Simulation summary

| compound | symmetry | case | functional | remark | result |
|---|---|---|---|---|---|
| monoclinic As2Se3 | C2/m | F_Se, on the 4i site with 3 As neighbours at a mean 2.64 Å | r²SCAN+rVV10 | - | d_NN(F–As) at q = +1 1.81 Å; fluorine displacement from the lattice site in the +1 charge state 0.85 Å; d_NN(F–As) at q = -1 1.83 Å; fluorine displacement from the lattice site in the -1 charge state 1.03 Å |
| α-As2Te3 | C2/m | interstitial F | HSE06 hybrid DFT | this charge state isn't settled | d_NN(F–As) at q = +1 1.83 Å; d_NN(F–Te) at q = -1 2.56 Å |